DFT results

DFT-PBEsol gives ordered In₀.₂₅Ga₀.₇₅P₀.₇₅Sb₀.₂₅ [P3m1, No. 156] (+1.6% (112̄0) biaxial strain) a lowest zone-center optical phonon frequency (negative if imaginary) of 42.27 cm^-1.